DFT results

Calculations on Ru(acac)2(CO)2 adsorbed on Ru(0001) precovered with 12.6 Si per nm² (1.59 nm² cell, acac: acetylacetonate) with r²SCAN+rVV10//rev-vdW-DF2 (remark: the same calculation in rev-vdW-DF2 missed its lab check on clean surfaces; the surface itself rearranges; an adsorbed state may be short-lived; the layer has a lower arrangement that the search missed; the search may have missed a lower arrangement of the layer) yield an adsorption energy (negative if bound) of -1.39 eV and a change in adsorption energy from the clean surface (positive if weaker) of 2.31 eV.

With r²SCAN+rVV10//rev-vdW-DF2, we obtain for CH3 on Rh(111) with 11.9 preadsorbed O atoms per nm² (supercell area of 1.01 nm²) (remark: the same calculation in rev-vdW-DF2 missed its lab check on clean surfaces; the slab's lower magnetic state isn't used) an adsorption energy (negative if bound) of -1.85 eV and a change in adsorption energy from the clean surface (positive if weaker) of 0.28 eV.